Simulation summary

Q: What does optB88-vdW//rev-vdW-DF2 give for the reaction MoH2Cp2* → MoH2(Cp)* + (Cp)* on Si-terminated tetragonal MoSi2(112) precovered with 7.3 H per nm² (1.65 nm² cell) (remark: the same calculation in rev-vdW-DF2 missed its lab check on clean surfaces' barriers; the surface itself rearranges; the layer rearranges into a higher form than its reference, and a lower one may exist; DFT didn't follow the whole path; the clean surface's value is doubtful)?
A: The energy of the transition state less that on the clean surface, both relative to the gas is 1.06 eV.